* free-standing (111) slab of monoclinic (P21/c) Hf0.5Zr0.5O2 with 6 cation layers, Sr-doped on Hf sites, 1 Sr and 1 O vacancy per 49 Å² cell, Hf and Zr alternating by plane, bare, dopants in the second cation layer: LDA on r2SCAN+rVV10 geometries (remark: not checked against measurements) solution energy E_sol referenced to NaCl-type SrO and monoclinic HfO2 0.276 eV per Sr, E_vac offset change vs. undoped film (dopant-side face − far face) -0.29 eV